First-principles data

formula  symmetry  system  theory  remark  magnetic moment [Bohr magnetons per atom]  experimental value
WCoNi2Al4  P4/mmm  -  DFT (PBEsol)  -  0.1  -
MnSiN2  P6_3/mmc  -  rMS-RPBEl  not the ground state  0.7  -
chromium tantalum niobium carbide Cr2TaNbC4  R3m  R3m site ordering, fraction of unlike pairs = 30%  r2SCAN meta-GGA  -  0.5  -
Rh-Co-Ni-Ga compound RhCo3Ni2Ga6  I4/mmm  -1.5% (110) biaxial strain  DFT (PBEsol)  -  0.1  -
LaMnSbO6  P312  at 9 GPa  HSE06 hybrid DFT  -  0.3  -
Re-Ni-Sn compound ReNiSn  P-43m  at 20 GPa  DFT-LDA  -  0.0  -
zirconium chromium phosphide ZrCrP  Pnma  -  HISS  -  0.0  -
thallium manganese tin telluride Tl2MnSnTe4  I-42m  -  PBEsol+U  -  0.0  -
Ru-Co-Cu-Al compound RuCo3CuAl3  P4mm  -  BLYP  -  0.4  -
Fe-Ru-Co-Al compound FeRu4CoAl6  Amm2  -  v2-sregTM  not the ground state  0.2  -
Pd-Mn-Ga compound Pd2MnGa  Fm-3m  at 10 GPa  optB86b-vdW  -  1.0  -
Co2LiSi  Fm-3m  on the lattice of Co2FeSi  PBEsol+SOC  -  0.0  -
melilite-type MnSr2Ge2OS6  -  FM spin arrangement  r2SCAN+rVV10  -  0.4  -
thulium silver selenide TmAgSe2  P-42_1m  -  HSE12  -  0.5  -
magnesium copper zinc oxide MgCuZn2O4  I-42m  -  BEEF-vdW  -  0.1  -
samarium silver oxide SmAgO2  R-3m  -  DFT (PBEsol)  -  1.2  -
C14 Os2Pu  -  -  r2SCAN meta-GGA  -  1.4  -
rubidium sodium molybdenum fluoride RbNaMoF6  P312  -  DFT (PBEsol)  -  0.2  -
Cs2LiCrH6  P-3m1  -  MS2  -  0.3  -
strontium nickel manganese germanide SrNiMnGe2  I-4m2  -1% (110) biaxial strain  GAM  -  0.7  -
Fe-Co-Rh compound FeCo2Rh  I-4m2  -  v2-sregTM  -  1.7  -
Fe4STe3  P4mm  +1.5% (001) biaxial strain  HSE06 hybrid DFT  -  0.9  -
Cd2FeHgTe4  Pmm2  +1.5% uniaxial strain along [010]  BEEF-vdW  -  0.0  -
B2 FeCo  -  -  DFT (PBEsol)  -  2.2  saturation moment per atom 2.4 μB (nearly complete atomic order)
MnMo5  Cmmm  -  WC  not the ground state  0.3  -
terbium silver sulfide TbAgS2  R-3m  -  DFT (PBEsol)  -  1.5  -
Al7Mn2  C2/m  -  r2SCAN meta-GGA  -  0.5  -
Co-Pt-Ir-Al compound Co2PtIr2Al3  Pmm2  at the lattice parameters of Co2PtNi2Al3  DFT (PBEsol)  -  0.0  -
neptunium iron silicide NpFe2Si2  I4/mmm  +1.5% (001) biaxial strain  LDA (VWN)  -  0.6  -
Co-Pt-Pd-Ni compound Co4PtPd2Ni3  P4mm  at 20 GPa  v2-sregTM  -  1.0  -
SrB2MnO6  R-3  all spins aligned parallel  WC  -  0.3  -
IrCo2Pt2  P4/n  on the lattice of IrCo2Ni2  r2SCAN meta-GGA  -  0.9  -